DFT results

crystal & space group & case & expt. & functional & electron affinity χ [eV] \\
\hline
scheelite thorium germanate (0 0 1) & - & 14.3 Å film & - & LDA & 3.3 \\
beta-Si3N4 & P63/m & (0001) surface, 4.4 Å film & Si3N4 (amorphous): electron affinity 2.1 eV & PBE+D3(BJ) & 4.6 \\
corundum-type gallium(III) oxide (0001) & - & 9.1 Å film & Ga2O3 (β): electron affinity 4 eV (bulk) & HSE06@PBE & 3.9 \\
zinc-blende Si0.5Ge0.5 (1 1 0) & - & 5.9 Å film, hydrogen-capped & - & PBEsol & 3.2 \\
alane (11-20) & R-3c & 4.5 Å film & - & r2SCAN+D3(BJ) & 3.2 \\
Sc2GaN3 & Cmc21 & (100) surface, 5.4 Å film & - & HSE06 & 1.8 \\
indium(III) arsenide & - & (110) slab, about 9 Å thick & - & HSE06@PBE & 3.9 \\
titanium trisulfide & P2_1/m & ultrathin sheet, 1 layer & - & revPBE & 5.0 \\
Pb4SnTe5 (11-20) & R-3m & 9.1 Å film & - & rSCAN & 3.9 \\
ZrTiSn2S8 & - & ultrathin sheet & - & LAK & 6.2 \\
ZrSSe (1 1 0) & Imma & 5.3 Å film & - & RPBE & 4.4 \\
magnesium metagermanate (1 0 0) & C2/m & 16.0 Å film & - & PBEsol & 4.5 \\
GeBi2Te4 & R-3m & ultrathin sheet, 2 layers & - & rVV10 & 4.3 \\
silicon dioxide & - & (0001) slab, about 9 Å thick, with Se for the outermost O & - & PBEsol & 4.1 \\
3R-MoS2 & R3m & sheet, 1 layer & MoS2 (P63/mmc): electron affinity 4 eV & LDA & 4.2 \\
In2BAs3 (11-20) & P3m1 & 8.1 Å film & - & PBE & 4.1 \\